DFT results

[GGA-PBEsol] ScZr2MgN [P4/mmm]: elastic modulus C33 = 205.0 GPa, elastic modulus C44 = 82.04 GPa, Hill-averaged Poisson ratio = 0.227, longitudinal wave velocity of the polycrystalline aggregate = 6.841 km s⁻¹, aggregate shear-wave velocity VS = 4.064 km s⁻¹, Debye temperature derived from elastic moduli = 512.6 K
[GGA-PBEsol] TiNbAs [P4/nmm] (remark: doubtful: the cell is unstable against strain in DFT): elastic modulus C11 = 166.5 GPa, elastic modulus C12 = 212.5 GPa, elastic modulus C13 = 91.45 GPa, elastic modulus C33 = 344.9 GPa, elastic modulus C44 = 60.92 GPa
[GGA-PBEsol] tetragonal K₂TeBr₄I₂ [I4/m]: Debye temperature derived from elastic moduli = 115.8 K
[WC] tetragonal ordered Ge₀.₅Si₀.₅MoSb [P4̄m2]: volume per atom = 17.9 Å³ per atom
[HSE] tetragonal ordered GaAs₀.₂₅P₀.₂₅Sb₀.₅ [I4̄], +0.5% [100] uniaxial strain (remark: without LO-TO splitting): highest Γ-point phonon frequency = 344 cm⁻¹
[LDA] monoclinic NbW₃Al₄ [Pm]: density of electronic states g(E) within roughly 0.2 eV on either side of the Fermi level = 0.470 states/eV per atom
[rev-vdW-DF2] orthorhombic BaTl₂Se₄ [Cccm]: bulk modulus K = 26 GPa
[SevenNet-l3i5 (machine-learned potential)] tetragonal TiPtCu₂ [P4/mmm]: Hill-averaged shear modulus GH = 41.87 GPa, Hill Young's modulus EH = 114.5 GPa, elastic modulus C11 = 194.8 GPa, elastic modulus C12 = 143.8 GPa, elastic modulus C13 = 116.1 GPa, elastic modulus C33 = 169.4 GPa
[HSE] tetragonal AgAuAl₂Se₄ [I4̄]: calculated energy band gap = 1.68 eV
[r2SCAN+SOC] tetragonal K₂SeI₄ [I4/mmm]: hole eff. mass (directional harmonic avg.) = 3.618 m0
[GGA-PBEsol] tetragonal germanium oxide [I4₁/amd]: ΔE relative to P21/c = -22.72 meV/atom
[HSE] tetragonal Ir₂ZnSi [P4/mmm]: heat of formation = -0.61 eV/atom
[GGA-PBEsol] tetragonal ordered PbS₀.₅Se₀.₅ [P4̄m2]: volume per atom = 36.9 Å³ per atom
[DD-RSH-CAM+SOC] tetragonal ordered ZnSn₀.₅Si₀.₅N₂ [I4̄]: calculated smallest direct gap = 3.362 eV
[HSE] Zn4TaNbN6 [C2]: calculated energy band gap = 2.68 eV
[optB88-vdW] monoclinic VMoS₄ [Pm]: heat of formation = -1.07 eV/atom